Calculated properties

Compound; Case; Theory; Remark; Result
clean W(110) surface; "MoF6 adsorbed on a full inhibitor layer of butanethiol (bound by BuSH → C4H9* + S* + ½ H2; 2.7 per nm²), surface cell area 1.48 nm²"; transition-state theory on optB88-vdW//r2SCAN+rVV10; "not checked against measurements; the inhibitors move aside, over an unknown barrier; with estimated vibrations"; "activation energy for molecular desorption from the Arrhenius equation at 400 °C 1.96 eV; common logarithm of k_des in s⁻¹ for the molecularly adsorbed species leaving intact at 250 °C -2.4; common logarithm of k_des in s⁻¹ for the molecularly adsorbed species leaving intact at 400 °C 1.9; common logarithm of k_des in s⁻¹ for the molecularly adsorbed species leaving intact at 550 °C 4.5"
amorphous SiO₂ with 4.1×10¹⁴ OH/cm²; hexanethiol adsorbed, surface cell area 1.45 nm²; transition-state theory on optB88-vdW//r2SCAN+rVV10; "not checked against measurements; one patch of a glass that a learned potential made; the slab has a lower form"; "activation energy for molecular desorption from the Arrhenius equation at 250 °C 1.18 eV; common logarithm of k_des in s⁻¹ for the molecularly adsorbed species leaving intact at 150 °C 3.9; common logarithm of k_des in s⁻¹ for the molecularly adsorbed species leaving intact at 250 °C 6.6; common logarithm of k_des in s⁻¹ for the molecularly adsorbed species leaving intact at 350 °C 8.4; common logarithm of k_des in s⁻¹ for the molecularly adsorbed species leaving intact at 450 °C 9.7"
bare Pt(111); "MoO2Cl2 adsorbed on a full inhibitor layer of butanethiol (bound by BuSH → C4H9S* + ½ H2; 5.4 per nm²), 1.67 nm² cell"; transition-state theory on optB88-vdW//r2SCAN+rVV10; "not checked against measurements; with estimated vibrations"; "activation energy for molecular desorption from the Arrhenius equation at 400 °C 0.55 eV; common logarithm of k_des in s⁻¹ for the molecularly adsorbed species leaving intact at 250 °C 11.1; common logarithm of k_des in s⁻¹ for the molecularly adsorbed species leaving intact at 400 °C 12.3; common logarithm of k_des in s⁻¹ for the molecularly adsorbed species leaving intact at 550 °C 13.0"
bare Ru(0001); "MoCl5 adsorbed on a full inhibitor layer of butylphosphonic acid (bound by BuPO3H2 → PC4H10O3* + ½ H2; 5.7 per nm²), 1.57 nm² cell"; transition-state theory on r2SCAN+rVV10; "not checked against measurements; each molecule is taken to wait as the bound ion; the adsorbed precursor is ionized, so this holds only at about one per cell; the reference layer relaxed to a lower form; with estimated vibrations"; "activation energy for molecular desorption from the Arrhenius equation at 400 °C 1.73 eV; log₁₀ of the Arrhenius prefactor for desorption of the intact molecule, in s⁻¹, at 400 °C 16.8; common logarithm of k_des in s⁻¹ for the molecularly adsorbed species leaving intact at 250 °C 0.1; common logarithm of k_des in s⁻¹ for the molecularly adsorbed species leaving intact at 400 °C 3.9; common logarithm of k_des in s⁻¹ for the molecularly adsorbed species leaving intact at 550 °C 6.2"
clean Cu(111) surface; "RuO4 adsorbed on a full inhibitor layer of pivalic acid (bound by tBuCOOH → C5H9O2* + ½ H2; 3.4 per nm²), surface cell area 1.48 nm²"; transition-state theory on r2SCAN+rVV10; "not checked against measurements; the inhibitors move aside, over an unknown barrier; with estimated vibrations"; "activation energy for molecular desorption from the Arrhenius equation at 250 °C 3.63 eV; log₁₀ of the Arrhenius prefactor for desorption of the intact molecule, in s⁻¹, at 250 °C 17.0; common logarithm of k_des in s⁻¹ for the molecularly adsorbed species leaving intact at 150 °C -26.2; common logarithm of k_des in s⁻¹ for the molecularly adsorbed species leaving intact at 250 °C -17.9; common logarithm of k_des in s⁻¹ for the molecularly adsorbed species leaving intact at 350 °C -12.3"
amorphous Si3N4 with 4.3 NH2 and 4.3 NH per nm²; "bis(ethylbenzene)molybdenum adsorbed on a full inhibitor layer of acetylacetone (enol) (bound by Hacac + NH2* → C5H7O2* + NH3; 3.4 per nm²), 1.16 nm² cell"; transition-state theory on r2SCAN+rVV10; "not checked against measurements; one patch of a glass that a learned potential made; the slab has a lower form; with estimated vibrations"; "activation energy for molecular desorption from the Arrhenius equation at 250 °C 0.74 eV; log₁₀ of the Arrhenius prefactor for desorption of the intact molecule, in s⁻¹, at 250 °C 18.4; common logarithm of k_des in s⁻¹ for the molecularly adsorbed species leaving intact at 150 °C 9.7; common logarithm of k_des in s⁻¹ for the molecularly adsorbed species leaving intact at 250 °C 11.4; common logarithm of k_des in s⁻¹ for the molecularly adsorbed species leaving intact at 350 °C 12.5"
clean Mo(110) surface; tetraisopropoxohafnium adsorbed, surface cell area 1.54 nm²; transition-state theory on rev-vdW-DF2//r2SCAN+rVV10; this method missed its lab check on desorption; "activation energy for molecular desorption from the Arrhenius equation at 250 °C 3.18 eV; common logarithm of k_des in s⁻¹ for the molecularly adsorbed species leaving intact at 150 °C -15.3; common logarithm of k_des in s⁻¹ for the molecularly adsorbed species leaving intact at 250 °C -8.0; common logarithm of k_des in s⁻¹ for the molecularly adsorbed species leaving intact at 350 °C -3.1; common logarithm of k_des in s⁻¹ for the molecularly adsorbed species leaving intact at 450 °C 0.4"
amorphous TiO₂ with 4.1×10¹⁴ OH/cm²; "H2O adsorbed on a full inhibitor layer of 3-hexyne (bound by hexyne + H* → C6H11*; 2.7 per nm²), surface cell area 1.46 nm²"; transition-state theory on ωB97M-V//r2SCAN+rVV10; "r2SCAN+rVV10 missed its lab check on layers' densities and losses; one patch of a glass that a learned potential made"; "activation energy for molecular desorption from the Arrhenius equation at 250 °C 0.73 eV; common logarithm of k_des in s⁻¹ for the molecularly adsorbed species leaving intact at 150 °C 7.5; common logarithm of k_des in s⁻¹ for the molecularly adsorbed species leaving intact at 250 °C 9.2; common logarithm of k_des in s⁻¹ for the molecularly adsorbed species leaving intact at 350 °C 10.3; common logarithm of k_des in s⁻¹ for the molecularly adsorbed species leaving intact at 450 °C 11.1"
amorphous Al2O3 with 7.2 OH per nm²; "MoCl5 adsorbed on a full inhibitor layer of aniline (bound by aniline + OH* → C6H6N* + H2O; 4.5 per nm²), less one molecule per cell,, 1.11 nm² cell"; transition-state theory on HSE06-D3(BJ)//r2SCAN+rVV10; "not checked against measurements; one patch of a glass that a learned potential made; the adsorbed precursor has a lower state, perhaps behind a barrier; the slab has a lower form; with estimated vibrations"; "activation energy for molecular desorption from the Arrhenius equation at 400 °C 0.60 eV; common logarithm of k_des in s⁻¹ for the molecularly adsorbed species leaving intact at 250 °C 10.7; common logarithm of k_des in s⁻¹ for the molecularly adsorbed species leaving intact at 400 °C 12.1; common logarithm of k_des in s⁻¹ for the molecularly adsorbed species leaving intact at 550 °C 12.9"
AlN(0001), with NH2 on three in four of the top Al atoms and NH3 on the rest; bis(cyclopentadienyl)dihydridomolybdenum adsorbed, 1.00 nm² cell; transition-state theory on ωB97M-V//r2SCAN+rVV10; "not checked against measurements; the polar slab has an unscreened field"; "activation energy for molecular desorption from the Arrhenius equation at 250 °C 0.71 eV; common logarithm of k_des in s⁻¹ for the molecularly adsorbed species leaving intact at 150 °C 8.5; common logarithm of k_des in s⁻¹ for the molecularly adsorbed species leaving intact at 250 °C 10.1; common logarithm of k_des in s⁻¹ for the molecularly adsorbed species leaving intact at 350 °C 11.2; common logarithm of k_des in s⁻¹ for the molecularly adsorbed species leaving intact at 450 °C 11.9"
OH-terminated a-MoO₃ (4.1 OH/nm²) as a model for molybdenum native oxide; "HfCl4 adsorbed on a full inhibitor layer of butylphosphonic acid (bound by BuPO3H2 + OH* → PC4H10O3* + H2O; 3.4 per nm²), surface cell area 1.46 nm²"; transition-state theory on r2SCAN+rVV10; "not checked against measurements; a structure isn't fully relaxed; one patch of a glass that a learned potential made; with estimated vibrations"; "activation energy for molecular desorption from the Arrhenius equation at 250 °C 1.32 eV; log₁₀ of the Arrhenius prefactor for desorption of the intact molecule, in s⁻¹, at 250 °C 17.8; common logarithm of k_des in s⁻¹ for the molecularly adsorbed species leaving intact at 150 °C 2.1; common logarithm of k_des in s⁻¹ for the molecularly adsorbed species leaving intact at 250 °C 5.1; common logarithm of k_des in s⁻¹ for the molecularly adsorbed species leaving intact at 350 °C 7.1"
pristine TiN(100); C6H6 adsorbed, surface cell area 1.16 nm²; transition-state theory on r2SCAN+rVV10; not checked against measurements; "activation energy for molecular desorption from the Arrhenius equation at 250 °C 0.69 eV; log₁₀ of the Arrhenius prefactor for desorption of the intact molecule, in s⁻¹, at 250 °C 15.3; common logarithm of k_des in s⁻¹ for the molecularly adsorbed species leaving intact at 150 °C 7.1; common logarithm of k_des in s⁻¹ for the molecularly adsorbed species leaving intact at 250 °C 8.7; common logarithm of k_des in s⁻¹ for the molecularly adsorbed species leaving intact at 350 °C 9.7; common logarithm of k_des in s⁻¹ for the molecularly adsorbed species leaving intact at 450 °C 10.4"
hydroxylated ZrO₂(1̄11) in the monoclinic phase, with 4.5 bridging OH/nm²; "MoCl5 adsorbed on a full inhibitor layer of (dimethylamino)trimethylsilane (bound by SiMe3(NMe2) + H* → SiC3H9* + C2H7N; 3.0 per nm²), less one molecule per cell,, surface cell area 1.33 nm²"; transition-state theory on r2SCAN+rVV10; "not checked against measurements; with estimated vibrations"; "activation energy for molecular desorption from the Arrhenius equation at 400 °C 1.83 eV; log₁₀ of the Arrhenius prefactor for desorption of the intact molecule, in s⁻¹, at 400 °C 17.8; common logarithm of k_des in s⁻¹ for the molecularly adsorbed species leaving intact at 250 °C 0.1; common logarithm of k_des in s⁻¹ for the molecularly adsorbed species leaving intact at 400 °C 4.1; common logarithm of k_des in s⁻¹ for the molecularly adsorbed species leaving intact at 550 °C 6.6"
amorphous HfO₂ with 6.7×10¹⁴ OH/cm²; "(cyclopentadienyl)tris(dimethylamido)hafnium adsorbed on a full inhibitor layer of 3-hexyne (bound by hexyne + H* → C6H11*; 2.5 per nm²), less one molecule per cell,, surface cell area 1.19 nm²"; transition-state theory on r2SCAN+rVV10; "not checked against measurements; one patch of a glass that a learned potential made; with estimated vibrations"; "activation energy for molecular desorption from the Arrhenius equation at 250 °C 0.97 eV; log₁₀ of the Arrhenius prefactor for desorption of the intact molecule, in s⁻¹, at 250 °C 19.1; common logarithm of k_des in s⁻¹ for the molecularly adsorbed species leaving intact at 150 °C 7.6; common logarithm of k_des in s⁻¹ for the molecularly adsorbed species leaving intact at 250 °C 9.8; common logarithm of k_des in s⁻¹ for the molecularly adsorbed species leaving intact at 350 °C 11.3"
wurtzite CoO(0001) with 5.7 bridging OH per nm² (a model of cobalt's native oxide); "MoCl5 adsorbed on a full inhibitor layer of butanethiol (bound by BuSH + OH* → C4H9S* + H2O; 5.7 per nm²), 1.40 nm² cell"; transition-state theory on rev-vdW-DF2//r2SCAN+rVV10; "not checked against measurements; this method nearly closes the oxide's gap; with estimated vibrations"; "activation energy for molecular desorption from the Arrhenius equation at 400 °C 0.57 eV; common logarithm of k_des in s⁻¹ for the molecularly adsorbed species leaving intact at 250 °C 11.0; common logarithm of k_des in s⁻¹ for the molecularly adsorbed species leaving intact at 400 °C 12.3; common logarithm of k_des in s⁻¹ for the molecularly adsorbed species leaving intact at 550 °C 13.0"